DFT results

In experiments on TlTe (tetragonal, I4/mcm), the density is 8.42 g/cm³. r²SCAN+rVV10 gives TlTe (thallium monotelluride) (space group R3m) a theoretical density of 7.42 g cm⁻³, an energy above the lowest-energy combination of other phases of 160 meV atom⁻¹, a cohesive energy Ec of 2.54 eV atom⁻¹ and a density of states at the Fermi level of 0.08 per eV per atom.

DFT-r2SCAN gives ZnBeSi2N4 (space group I-4) a theoretical density of 4.18 g cm⁻³, an energy above the lowest-energy combination of other phases of 51 meV atom⁻¹ and a cohesive energy Ec of 5.35 eV atom⁻¹.

DFT-r2SCAN predicts that AuInAl (space group R-3m) has a theoretical density of 9.06 g cm⁻³, an energy above the lowest-energy combination of other phases of 40 meV atom⁻¹, a cohesive energy Ec of 3.50 eV atom⁻¹ and a density of states at the Fermi level of 0.28 per eV per atom.

r²SCAN+rVV10 predicts that In6SnS8 (space group Fm-3m) has a theoretical density of 5.32 g cm⁻³, an energy above the lowest-energy combination of other phases of 138 meV atom⁻¹, a cohesive energy Ec of 3.50 eV atom⁻¹ and a density of states at the Fermi level of 0.31 per eV per atom.

r²SCAN+rVV10 gives HgAl2S2 (space group P-6m2) a theoretical density of 4.45 g cm⁻³ and a cohesive energy Ec of 3.65 eV atom⁻¹.

SCAN gives Ba3GaTe4I (space group I4/mcm) a theoretical density of 5.51 g cm⁻³.

DFT-r2SCAN gives Fe2Co (space group I4/mmm) a theoretical density of 8.20 g cm⁻³, an energy above the lowest-energy combination of other phases of -1 meV atom⁻¹, a cohesive energy Ec of 4.85 eV atom⁻¹ and a density of states at the Fermi level of 0.31 per eV per atom.

DFT-PBEsol gives Sc2NbMo2C4H (space group R3m) a theoretical density of 6.58 g cm⁻³, an energy above the lowest-energy combination of other phases of 33 meV atom⁻¹ and a density of states at the Fermi level of 0.31 per eV per atom.

DFT-PBEsol gives Ta2WB4 (space group Imm2) a theoretical density of 14.04 g cm⁻³, an energy above the lowest-energy combination of other phases of 5 meV atom⁻¹ and a density of states at the Fermi level of 0.34 per eV per atom.

DFT-r2SCAN gives LaZn3Si (space group I4mm) a theoretical density of 6.44 g cm⁻³, a cohesive energy Ec of 3.11 eV atom⁻¹ and a density of states at the Fermi level of 0.267 per eV per atom.

DFT-r2SCAN gives ZrRhBi (space group P63mc) a theoretical density of 10.21 g cm⁻³, an energy above the lowest-energy combination of other phases of 29 meV atom⁻¹ and a cohesive energy Ec of 5.28 eV atom⁻¹.

r²SCAN+rVV10 predicts that Mg2Zr3N5 (space group C2/m) has a theoretical density of 5.68 g cm⁻³, an energy above the lowest-energy combination of other phases of 12 meV atom⁻¹, a cohesive energy Ec of 6.30 eV atom⁻¹ and a density of states at the Fermi level of 0.14 per eV per atom.

DFT-r2SCAN predicts that AcAl2N3 (space group Cmc21) has a theoretical density of 6.57 g cm⁻³, an energy above the lowest-energy combination of other phases of 36 meV atom⁻¹ and a cohesive energy Ec of 5.69 eV atom⁻¹.

DFT-r2SCAN gives SrRu2O6 (space group P-31m) a theoretical density of 5.17 g cm⁻³, an energy above the lowest-energy combination of other phases of -46 meV atom⁻¹ and a cohesive energy Ec of 5.16 eV atom⁻¹.

DFT-PBEsol gives MgSc3N4 (space group Pm-3m) a theoretical density of 4.06 g cm⁻³, an energy above the lowest-energy combination of other phases of 139 meV atom⁻¹ and a density of states at the Fermi level of 0.53 per eV per atom.

DFT-PBEsol gives BaLa2ZnS5 (space group I4/mcm) a theoretical density of 5.08 g cm⁻³ and an energy above the lowest-energy combination of other phases of -20 meV atom⁻¹.